With RPBE, we obtain for a single Mo adatom on Cu(100) with Ga in a quarter of its top layer (remark: not checked against measurements; the adatom is metastable, as it's lower once it enters or rearranges the surface; the added element's arrangement is assumed) a hopping diffusion barrier in the easiest direction of 0.471 eV and a barrier for exchange with a surface atom of 0.435 eV.
Calculations on a nickel adatom on ruthenium (0001) with r²SCAN+rVV10 (remark: this method missed its lab check on barriers) yield a hopping diffusion barrier in the easiest direction of 0.257 eV.